RPBE//rev-vdW-DF2 gives the reaction BHCl* → BH* + Cl* on Rh(100) an activation energy (Ea) relative to the adsorbed reactant state of 0.04 eV.
optB88-vdW//rev-vdW-DF2 gives *RuO4 → *RuO3 + *O on Ru(10-15) predosed with hydrogen to 14.8 atoms nm⁻² (simulation cell of 1.35 nm² in the surface plane) (remark: the same calculation in rev-vdW-DF2 missed its lab check on clean surfaces' barriers; the layer rearranges into a higher form than its reference, and a lower one may exist; the layer has a lower arrangement that the search missed; further bonds break past the saddle) an activation energy (Ea) relative to the adsorbed reactant state of 0.32 eV.
r²SCAN+rVV10//rev-vdW-DF2 gives the reaction MoCp(NO)* → Mo(NO)* + (Cp)* on Mo(111) (remark: the same calculation in rev-vdW-DF2 missed its lab check) an activation energy (Ea) relative to the adsorbed reactant state of 0.59 eV.
RPBE//rev-vdW-DF2 gives the reaction CH3CH(CH3)OH* → CH3CH(CH2)OH* + H* on Ir(111) precovered with 3.1 acac per nm² (1.61 nm² cell, acac: acetylacetonate) (remark: the layer has a lower arrangement that the search missed; the layer rearranges into a higher form than its reference, and a lower one may exist; the search may have missed a lower arrangement of the layer; the reactant is unbound in this method, so this means little) an activation energy (Ea) relative to the adsorbed reactant state of 1.46 eV.